Calculated properties

Within PBE0-D3(BJ)/SMD//B3LYP-D4 with no outer waters, the aqueous half-reaction [Ru(OH)5(H2O)]⁻ + H⁺ + e⁻ ⇌ [Ru(OH)4(H2O)2]⁻ (remark: the same calculation in ωB97M-V/SMD missed its lab check; the method's mean absolute error on like measurements is 0.38 V) is found to have a standard electrode potential vs SHE of 0.23 V.

Within DFT-HSE06, the Mg(i) defect in monoclinic hafnium oxide in P21/c (remark: the carriers may be the host's own; a lower state may be missing; a charge may not be stable; the host's gap may be too narrow; this method missed its lab check) is found to have a (+2/+1) CTL above the VBM of 5.15 eV, a (+2/+1) CTL below the CBM of 0.53 eV, a (+1/0) CTL above the VBM of 5.17 eV and a (+1/0) CTL below the CBM of 0.52 eV.

Within r2SCAN+rVV10, a C atom (bonded to 3 H and N; C-N 1.46 Å) of intact adsorbed ZrCp(NMe2)3 on a-InGaZnO4 functionalized with OH at 6.9 groups/nm² (surface coverage 0.86 nm⁻²) (remark: one small patch, and a learned potential made the glass; the surface is metastable, as it has a lower form; at best metastable, as a reacted form is lower) is found to have a length of the shortest carbon–hydrogen bond of 1.08 Å, a largest bond length d(C–H) of 1.10 Å and a height h above the top non-H atom of the adsorbate-free slab of -1.2 Å.

Within DFT-r2SCAN, a Ga atom (bonded to 4 O; to 5 O without the defect; 2.23 Å from the defect) at an O vacancy (charge +2; the missing O was bonded to 2 Ga and 2 Zn; nearest metals Ga at 2.2 Å, Ga at 2.4 Å, Zn at 2.5 Å, Zn at 2.7 Å and Ga at 3.0 Å) in gallium zinc oxide (amorphous, 5 Ga per 1 Zn) (remark: not checked against measurements; a learned potential made the glass; includes a lasting rearrangement of the glass; without the cell's charged background, about 0.2 eV higher per unit of positive charge; with the core hole its sign may differ) is found to have an initial-state Ga 1s core-level shift (CLS) from the mean Ga binding energy in the defect-free film of 1.00 eV and a change in the atom's initial-state Ga 1s binding energy on introducing the defect of 0.45 eV.

the gas-phase dissociative ionization e⁻ + SnMe(CF3) → Sn(CF3)⁺ + CH3 + 2 e⁻ was studied in r2SCAN-D4//ωB97X-D3(BJ) (remark: not checked against measurements), where its thermodynamic threshold energy at 0 K equals 10.03 eV.

Within HSE06//r2SCAN+rVV10, initially bare bixbyite In2O3(111), after replacing 3.4 O per nm² by S (1.78 nm² surface cell) is found to have a valence band maximum of the slab's upper half relative to vacuum of -7.20 eV and a lowest empty level of the top half of the slab, measured from vacuum of -5.27 eV.

Within rev-vdW-DF2, SiBr2I2* → SiBrI2* + Br* on the Si-terminated C54-TiSi2(111) surface (remark: this method missed its lab check; the path may rise further; only an estimate, as no saddle converged; further bonds break past the saddle) is found to have an activation energy from the adsorbed reactant of 0.31 eV and a transition-state energy relative to the gas-phase reactant of -0.37 eV.

the aqueous conversion of H4P2O7 (singlet, closed by a hydrogen bond from an acidic OH to another of its oxygens, protonated at phosphoryl O ×4) to H4P2O7 (singlet, protonated at phosphoryl O ×4) (ligand, in any protonation state: pyrophosphate) was studied in PBE0-D3(BJ)/SMD//B3LYP-D4 with no outer waters (remark: not checked against measurements), where its ΔG°(25 °C) equals 2.0 kJ mol⁻¹.

the 180° domain wall on the (21-30) plane in wurtzite BeO (array of kinks spaced 2.5 cells apart on an IDB*, wall moves as the kinks move, -2% equibiaxial strain in the (0001) plane) was studied in r2SCAN+rVV10 (remark: this method missed its lab check), where its expansion normal to the domain wall equals 2 pm.

Within LAK on r2SCAN geometries, bulk SnO2 (P42/mnm) in which Ce substitutes for 6.25 mol% of the Sn (dopant density 1.7×10²¹ cm⁻³) (periodic charge-neutral doping, pristine r2SCAN lattice constants, SOC not included) (remark: not checked against measurements) is found to have a mean energy of the Ce f level in the conduction band (above the valence band edge) of 3.09 eV, a bottom of the Ce f level in the conduction band (above the valence band edge) of 2.82 eV, a top of the Ce f level in the conduction band (above the valence band edge) of 3.7 eV, a filling of the Ce f level in the conduction band of 0.0 % and a share on Ce of the Ce f level in the conduction band of 92 %.

The Au(i) defect in cubic diamond (carbon) was studied in DFT-HSE06 (remark: a lower state may be missing; not converged with the cell's size; spin-orbit coupling matters here, and is left out; less sure for a partly filled d or f shell; the host's gap may be too narrow; the guest may have taken a host atom's site; this method missed its lab check), where its (+2/+1) CTL above the VBM equals 0.37 eV and its (+2/+1) CTL below the CBM equals 4.92 eV.

Within optB88-vdW//rev-vdW-DF2, the reaction Al(CH3)3* → Al(CH3)2* + CH3* on Al-terminated θ-CuAl2(001) precovered with 21.9 Cu per nm² (1.46 nm² cell) (remark: this method puts whole depositions too far uphill; the surface itself rearranges; the layer rearranges into a lower form than its reference; an adsorbed state may be short-lived; the layer has a lower arrangement that the search missed; the layer is metastable; the products may have a lower form, or attract) is found to have a reaction energy relative to isolated adsorbed species, without coadsorbate interactions of 0.78 eV.

Within DFT-r2SCAN, La-doped wurtzite Al0.75Sc0.25N with La on 16.7% of cation sites ((0001) epitaxial film, +2% biaxial strain, alloy modeled by one Al28Sc12La8N48 SQS) (remark: not checked against measurements) is found to have an open-circuit longitudinal sound velocity along the c axis of 7.42 km/s.

The reaction O-H* + Hf(NMe2)4 → O-Hf(NMe2)3* + HNMe2 (Hf(NMe2)4 = tetrakis(dimethylamido)hafnium) at a full inhibitor layer of acetylacetone (enol) (bound by Hacac + OH* → C5H7O2* + H2O; 2.0 per nm²), less one molecule per cell, on amorphous TiO2 with 4.1 OH per 100 Å² of surface (at a gas pressure of 10 Pa, in a 1.46 nm² simulation cell) was studied in transition-state theory on optB88-vdW//r2SCAN+rVV10 (remark: not checked against measurements; one patch of a glass that a learned potential made; with estimated vibrations), where its log10(net TOF / s⁻¹) at 150 °C, without competing reactions equals 4.1, its log10(net TOF / s⁻¹) at 250 °C, without competing reactions equals 4.1 and its log10(net TOF / s⁻¹) at 350 °C, without competing reactions equals 3.5.

Within PBE0-D3(BJ), gaseous [Zn(OtBu)2]2 is found to have a dipole moment μ of 0.19 D, a highest occupied molecular orbital eigenvalue, ε_HOMO of -6.95 eV, a calculated E_gap (HOMO-LUMO) of 6.28 eV, a ZPE of 1321.1 kJ mol⁻¹, a S°(298 K) of 806 J/(mol K) and a strongest IR band position (harmonic) of 1232 1/cm.

Within ωB97M-V//ωB97X-D3(BJ), gaseous TeF6 (name: tellurium hexafluoride) is found to have a F 2p AO contribution to the excess-electron MO (optimized anion) of 57 %, a Te 5s AO contribution to the excess-electron MO (optimized anion) of 39 % and an excess-electron orbital RMS radius (optimised anion) of 1.9 Å.